Calculated properties

Task: estimate the r²SCAN result for N occupying the oxygen site in a-In2O3 (O site whose first shell was In at 2.12, 2.15, 2.17 and 2.47 Å, electron chemical potential at the CBM, atomic chemical potentials set by ½N2 and ½O2) (remark: a learned potential made the glass; not checked against measurements, and a related check on crystals missed; a single hole may be bound too weakly; one site in one model).
Answer: formation energy of the defect in the 0 charge state 4.60 eV

Q: What does rev-vdW-DF2 give for the band of the bend of SiH bonded to three Si (4 modes per cell) at the reacting site before the step Si-H* + HfBr4 → Si-HfBr3* + HBr on Si(100)-(2×1), with one H on each dimer atom (1.2 nm² cell) (remark: not checked against measurements)?
A: The integrated IR absorption intensity per cell, polarised along the surface normal is 0.4 km/mol.

Task: estimate the r²SCAN result for 3C-SiC (F-43m) containing 3.0×10²¹ cm⁻³ of substitutional Bi_C (6.25% of the C sublattice) (without spin-orbit coupling, periodic arrangement of neutral dopant atoms, undoped bulk r2SCAN cell dimensions) (remark: not checked against measurements).
Answer: rigid-band Fermi level above the CBM of the pristine host at the same electron density 0.960 eV and density of states at EF with the host bands unperturbed and EF shifted to give the same electron concentration 5.6e+21 per eV per cm³

Q: What does r²SCAN-D4/SMD//B3LYP-D4 with no outer waters and a literature proton hydration energy give for [Cu(H2PO4)(H2O)5]⁺ = [Cu(HPO4)(H2O)4] + H2O + H⁺ (aqueous) (ligand, in any protonation state: phosphate) (remark: the same calculation in ωB97M-V/SMD missed its lab check; the method's mean absolute error on like measurements is 4.0 log units)?
A: The dissociation constant (pKa, 25 °C) is 1.7.

Task: estimate the r²SCAN+rVV10 result for an Au(110) substrate with a pseudomorphic Ir coating (remark: this method missed its lab check on wetting; two layers have merged into one denser, buckled layer; includes a change of the substrate itself; a form with a torn or sheared substrate is lower).
Answer: formation energy per atom of monolayer 2 relative to the unstrained bulk metal -0.03 eV

Task: estimate the r²SCAN+rVV10 result for an Ti(0001) substrate with a pseudomorphic Re coating.
Answer: film strain from lattice mismatch, own HCP (0001) reference (+ = tensile, − = compressive) 6.4 %

Q: What does scalar-relativistic r²SCAN give for an isolated neutral O–Ne atom pair (energies in the center-of-mass system, collision at zero impact parameter, lowest state found) (remark: not checked against measurements)?
A: The r_min(E = 1 eV) is 1.743 Å, the r_min(E = 3 eV) is 1.497 Å, the r_min(E = 10 eV) is 1.080 Å, the r_min(E = 30 eV) is 0.843 Å, the r_min(E = 100 eV) is 0.628 Å and the r_min(E = 300 eV) is 0.4512 Å.

Q: What does rev-vdW-DF2 give for the reaction Rh(acac)(cod)* → Rh(cyclo[CH2CH2CHCHCH2CHCHCH])(acac)* + H* on Rh(111) precovered with 5.7 NH per nm² (1.57 nm² cell, acac: acetylacetonate, cod: 1,5-cyclooctadiene)?
A: The stretched C-H bond length in the TS geometry (bond breaking) is 1.57 Å, the magnitude of the imaginary frequency at the transition state in the rigid-slab approximation is 829 cm^-1, the net atomic Bader charges summed over the adsorbate in the transition state is -0.64 e and the zero-point energy correction to the forward activation energy is -0.27 eV.